* amorphous Ga-Zn-O with Ga:Zn = 1:1, O atom (bonded to 1 Ga and 2 Zn; to 1 Ga and 3 Zn without the defect; 2.42 Å from the defect) at interstitial H (charge +1; as a hydroxyl; nearest metals Zn at 2.3 Å, Zn at 2.4 Å, Zn at 2.4 Å, Zn at 2.6 Å and Ga at 3.6 Å): r2SCAN (remark: such values missed their lab check; a learned potential made the glass; the sign means little, as η is near 1) C_Q(¹⁷O) 3.76 MHz, quadrupole asymmetry parameter η 0.99
* amorphous In-Ga-O with In:Ga = 1:5, O atom (neighbours Ga at 1.86 Å (which has 4 O), Ga at 1.89 Å (3 O), In at 2.13 Å (6 O); 2.42 Å from the defect) at an O vacancy holding one H (charge -1; as H on metal; the missing O was bonded to 1 In and 2 Ga; nearest metals Ga at 1.4 Å, Ga at 1.6 Å, In at 2.4 Å, Ga at 2.9 Å and Ga at 3.4 Å): r2SCAN (remark: such values missed their lab check; a learned potential made the glass; metals trap two of the electrons, and in HSE06 such forms are almost never as stable as charge +1) C_Q(¹⁷O) -5.29 MHz, quadrupole asymmetry parameter η 0.67